| crystal | system | method | remark | gallium-71 quadrupolar coupling C_Q [MHz] | asymmetry parameter η of the electric field gradient tensor |
|---|---|---|---|---|---|
| amorphous gallium-zinc oxide (1:1 Ga:Zn) | Ga atom (bonded to 4 O; 3.67 Å from the defect) at interstitial H (charge -1; as H on metal; nearest metals Ga at 1.6 Å, Zn at 2.4 Å, Ga at 3.0 Å, Ga at 3.2 Å and Zn at 3.3 Å) | r²SCAN | such values missed their lab check; a learned potential made the glass; usually not the lowest form at this charge | 24.6 | 0.39 |